HSE06 predicts that a neutral P-site vacancy (VP) (site 2 of 4) in Al5InP4As2 (Pm, No. 6) (24 atoms/cell) has a computed widest DOS gap near the Fermi level EF of 0.746 eV and a computed energy gap between occupied and unoccupied states of 0.000 eV.
r²SCAN gives the (110) surface of Al4Ni2PtCo (P4mm, No. 99) (4.1 Å thin film) a work function of 4.81 eV.
r²SCAN gives Mo4ZnMg3O16 (C2, No. 5) a formation enthalpy of -2.41 eV/atom.
GGA-PBEsol predicts that CoPtCu2 (P4mm) (remark: without LO-TO splitting) has a highest phonon wavenumber at q = 0 (without LO–TO splitting) of 267 cm-1.
HSE06 gives Pd4Zr3SbPAs2 (Fmm2, No. 42) a computed electronic band gap of 0.56 eV.
MACE-MPA-0 (machine-learned potential) gives a Cl-on-O substitution (ClO) in AlLuB2O6 (R-3, No. 148) (on 1 of 24 sublattice sites) a ΔE_sub of 5.18 eV.
HSE06 gives the (11-20) surface of NiBaF6 (R-3m, No. 166) (7.3 Å thin film) a computed minimum direct band gap of 4.253 eV.
GGA-PBEsol gives Ga2Al3As3Sb2 (I-4m2) (remark: without LO-TO splitting) a highest phonon wavenumber at q = 0 (without LO–TO splitting) of 362 cm-1.
GGA-PBEsol gives the (11-20) surface of Al3AgNi2 (P3m1, No. 156) (5.6 Å thin film) a γ_surf of 1.52 J m-2.
GGA-PBEsol predicts that the (11-20) surface of Ba2N (R-3m) (3.9 Å film) has a work function of 1.81 eV.
HISS predicts that a neutral O-site vacancy (VO) (site 4 of 4) in KH3Cu2S2O10 (C2/m, No. 12) (36 atoms/cell) (remark: doubtful) has a computed widest DOS gap near the Fermi level EF of 3.679 eV.
r²SCAN predicts that a (100) surface slab of MnWTa2 (≈9-Å-thick layer, film plane {110} in the underlying cubic frame) has a N(E) within ~0.2 eV of EF of 0.758 states/eV per atom.
MACE-MPA-0 (machine-learned potential) gives a Cu-on-Mg substitution (CuMg) in MgCa2O3 (P-3m1, No. 164) (on 1 of 4 sublattice sites) a ΔE_sub of 4.63 eV.
HSE06 predicts that the (010) surface of LiCNS (Pnma, No. 62) (3.6 Å thin film) has a mean nearest-neighbour (NN) spacing of 1.497 angstrom, an extent of the slab's atomic coordinates along the surface normal of 2.524 angstrom and a shortest interatomic distance of 1.171 angstrom.
HSE06 gives a neutral Ca-on-Mg antisite in Ca3Mg2Cu2P4 (P-3m1) (33-atom cell, from the pure elements) (remark: doubtful: it includes the strain energy of another functional's geometry) a ΔEf of 0.40 eV.
GGA-PBEsol gives the (11-20) surface of AuBa2N (R3m, No. 160) (6.0 Å thin film) a γ_surf of 0.50 J m-2.
GGA-PBEsol gives the (11-20) surface of Hf2PSe (R3m, No. 160) (7.2 Å thin film) a work function of 3.96 eV.
HSE12s predicts that the neutral In self-interstitial (In(i)) in In3Co2Zr3 (P31m, No. 157) (24 atoms/cell) has a N(E) within ~0.4 eV of EF of 0.435 states/eV per atom.
r²SCAN predicts that the (11-20) surface of Ga3ZnY2 (P3m1, No. 156) (6.5 Å thin film) has a γ_surf of 1.30 J m-2.
r²SCAN gives MoW5Nb4 (P4/mmm, No. 123) an atomic volume of 16.6 Å^3/atom.
r²SCAN gives the (0001) surface of Pt6Y2P (R-3m, No. 166) (22.7 Å thin film) a γ_surf of 1.05 J m-2.
PET-MAD-S 1.6 (machine-learned potential) gives Os6Ti2TaMg3 (Cmmm, No. 65) a bulk modulus B of 164 GPa.
HSE06 gives the (11-20) surface of In2MgAs2 (P6_3/mmc, No. 194) (8.1 Å thin film) an electron affinity (EA) of 4.00 eV.
r²SCAN gives the (11-20) surface of InY3Mg2 (P-3m1, No. 164) (10.6 Å thin film) a work function of 3.69 eV.